Calculated properties

- amorphous ZrO2 on amorphous Al2O3, Zr atom (bonded to 6 O at 2.00 to 2.40 Å and 1 Al at 3.20 Å; 2.0 Å from the defect's centre; 0.4 Å into the amorphous ZrO2 from the interface) at an O vacancy (charge +1; spin moment 1 μB; 0.5 Å into the amorphous Al2O3 from the interface) in a stack: PBEsol ΔSCF on HSE06 geometries (remark: atoms' shifts narrowly missed their lab check; one small model of the interface) Zr 3d ΔBE (initial-state part, ref. mean BE inside a-ZrO<sub>2</sub> without the defect) 0.46 eV, screening contribution to the Zr 3d binding-energy shift with respect to the average inside the a-ZrO<sub>2</sub> without the defect -0.30 eV